HSE06 hybrid DFT gives Th9O10Te8 (I4/mmm) a calculated bandgap of 0.94 eV.
r2SCAN meta-GGA predicts that AlGdSrO4 (Cmcm) has a net magnetic moment μ of 0.00 μB/atom.
r2SCAN meta-GGA predicts that the (010) surface of Ag8Ru8O27 (Pm) has a surface energy σ of 0.64 J m⁻².
r2SCAN meta-GGA gives AlTa3N(0 2 3) surface (Cmcm) a surface energy σ of 2.46 J m⁻².
r2SCAN+D4 gives CuYI4(2 0 -1) surface (C2/m) a surface energy σ of 0.14 J m⁻².
r2SCAN+U+rVV10 predicts that Cu4CaO5 (Pmmn) has an average volume per atom of 10.8 Å³ per atom.
r2SCAN+rVV10 gives ReAsTeO7 (Pc) a calculated bandgap of 3.35 eV.
r2SCAN meta-GGA gives Al2Cu3La (Cmmm) a K0 of 102 GPa.
HSE06 hybrid DFT predicts that ordered inverse spinel dimagnesium titanate has a calculated bandgap of 5.24 eV.
r2SCAN meta-GGA predicts that the point defect V_O^{0} in HfCd2PbO6 (P2_1/c) (oxygen-rich environment) has a ΔEf of 2.43 eV.
r2SCAN meta-GGA predicts that the (221) surface of NiGaSn (Cmce) (no spin) has a vacuum work function of 4.41 eV.
band alignment in G0W0 (on r2SCAN's bands) predicts that the (10-14) surface of KLaTe2 (R-3m) (remark: about 0.5 eV less on a face of like energy) has a G0W0 ionization potential of 5.67 eV and an EA (G0W0, most stable surface) of 2.99 eV.